[HSE06+D3(BJ)] C8H7BrO2 (P-1, no. 2), -1% isotropic strain within the (001) plane (remark: doubtful): hole eff. mass (directional harmonic avg.) = 2.857 m0
[r²SCAN+D3(BJ)] Ge2H8N2 (P2_1/c, no. 14) (remark: doubtful): hole eff. mass (directional harmonic avg.) = 2.892 m0
[r²SCAN] lutetium scandium gold oxide Lu2ScAuO6 (P-1, no. 2): hole eff. mass (directional harmonic avg.) = 1.739 m0
[rVV10] VS2H (R3m): hole eff. mass (directional harmonic avg.) = 2.955 m0, modulus of rigidity (Hill average) = 31.97 GPa, polycrystalline Young's modulus (Hill) = 80.86 GPa, elastic tensor component C11 = 205.4 GPa, elastic tensor component C12 = 67.24 GPa
[r²SCAN+D3(BJ)+SOC] cesium zinc phosphide CsZnP (P-6m2, no. 187) (remark: doubtful): hole eff. mass (directional harmonic avg.) = 0.262 m0
[r²SCAN] CuAuK4AsP (Cm, no. 8), under 1 GPa: hole eff. mass (directional harmonic avg.) = 1.930 m0
[rVV10] C2H6Cl5SeTa (Cmc2_1, no. 36): hole eff. mass (directional harmonic avg.) = 3.472 m0
[r²SCAN] Sr3Lu2O5Te (P4/mmm): hole eff. mass (directional harmonic avg.) = 0.712 m0, modulus of rigidity (Hill average) = 37.80 GPa, polycrystalline Young's modulus (Hill) = 98.06 GPa, elastic tensor component C11 = 161.2 GPa, elastic tensor component C12 = 96.21 GPa
[PBEsol] cadmium lead selenide CdPb3Se4 (I-42m, no. 121): hole eff. mass (directional harmonic avg.) = 0.588 m0
[r²SCAN] zircon-type HfSiO4, under uniaxial strain of +1.5% in the [110] direction, other dimensions fixed: hole eff. mass (directional harmonic avg.) = 2.420 m0, strain energy = 2.057 meV/atom, longitudinal stress in uniaxial tension (+) or compression (−) = 4.644 GPa
[PBEsol] triclinic Mo2Ag2O7, -1% isotropic strain within the (100) plane (remark: doubtful): hole eff. mass (directional harmonic avg.) = 1.597 m0
[PBEsol] SiC (P3m1, no. 156), biaxially strained by +2% in the (11-20) plane, cell otherwise fixed: hole eff. mass (directional harmonic avg.) = 0.603 m0, strain energy = 14.47 meV/atom, ⟨σ_∥⟩ (tension positive) = 10.76 GPa [experimental value: unstrained SiC (phase not stated): hole mass = 1 m_e (mean value)]
[r²SCAN+D3(BJ)] Ga4BP5 (R3m), at 3 GPa: hole eff. mass (directional harmonic avg.) = 0.241 m0
[r²SCAN] A-type La2O3, applied [0001]–[1-100] shear of +1.2% (remark: doubtful): hole eff. mass (directional harmonic avg.) = 2.054 m0
[MS1] polar orthorhombic ZrO2: hole eff. mass (directional harmonic avg.) = 1.917 m0
[rVV10] InSbS2 (R3m, no. 160), +1.5% isotropic strain within the (0001) plane: hole eff. mass (directional harmonic avg.) = 0.259 m0, strain energy = 2.471 meV/atom, ⟨σ_∥⟩ (tension positive) = 0.987 GPa
[r²SCAN+rVV10] cesium lead fluoride CsPb2F5 (I4/mmm, no. 139): hole eff. mass (directional harmonic avg.) = 0.911 m0, modulus of rigidity (Hill average) = 15.03 GPa, polycrystalline Young's modulus (Hill) = 39.97 GPa, elastic tensor component C11 = 104.6 GPa, elastic tensor component C12 = 47.34 GPa
[WC] hafnium zirconium palladium sulfide HfZrPdS6 (P1, no. 1), -2% isotropic strain within the (010) plane (remark: doubtful): hole eff. mass (directional harmonic avg.) = 0.914 m0
[r²SCAN+SOC] ordered NaInAs0.75P0.25 (P1, no. 1): hole eff. mass (directional harmonic avg.) = 0.475 m0
[r²SCAN+D3(BJ)] Zr3Hf2S7Se3 (P3m1): hole eff. mass (directional harmonic avg.) = 0.278 m0
[PBEsol] Be2Zn3SSe4 (R3m): hole eff. mass (directional harmonic avg.) = 0.337 m0
[r²SCAN+D3(BJ)] C7H5P (Pc, no. 7) (remark: doubtful): hole eff. mass (directional harmonic avg.) = 2.637 m0
[PBEsol] CsHS (P21/m), on the lattice of CsHSe: hole eff. mass (directional harmonic avg.) = 1.232 m0
[rVV10] C5H13Cl3N2Zn (P21), at 8 GPa (remark: doubtful): hole eff. mass (directional harmonic avg.) = 2.070 m0
[LDA] MoW2Se4Te2 (P3m1, no. 156), biaxially strained by +1.5% in the (0001) plane, cell otherwise fixed: hole eff. mass (directional harmonic avg.) = 0.980 m0
[vdW-DF2] ordered Mg0.5Zn0.25Cd0.25O (P1, no. 1), ordered P1 structure (remark: doubtful): hole eff. mass (directional harmonic avg.) = 1.433 m0
[LDA+U] strontium nickel platinum oxide Sr2NiPtO6 (P-3m1, no. 164) (remark: doubtful): hole eff. mass (directional harmonic avg.) = 2.912 m0
[r²SCAN] Pb2ZrTiO6 (P4/mmm): hole eff. mass (directional harmonic avg.) = 0.473 m0, median of the optical transition energies = 6.098 eV
[r²SCAN] KLi2LaBr6 (R3) (remark: doubtful): hole eff. mass (directional harmonic avg.) = 2.394 m0
[LAK] BiBa4Te2I (I4/mmm, no. 139): hole eff. mass (directional harmonic avg.) = 0.389 m0
[LDA] ZnNaSeH (R-3m, no. 166): hole eff. mass (directional harmonic avg.) = 0.526 m0
[PBEsol] magnesium tantalum oxide Mg2Ta2O7 (C2/m, no. 12), under uniaxial strain of -1.5% in the [100] direction, other dimensions fixed: hole eff. mass (directional harmonic avg.) = 1.567 m0, median of the optical transition energies = 8.448 eV, strain energy = 2.600 meV/atom, longitudinal stress in uniaxial tension (+) or compression (−) = -3.882 GPa